First-principles data

Calculations on FeGa2Te4 (P-42m) (at 3 GPa) with PBE yield a ΔV/V of -7.808 %.
Calculations on Sn2AlTaO6 (P4/mmm) with PBEsol yield a direction-averaged hole mass mh (harmonic mean) of 0.348 m₀.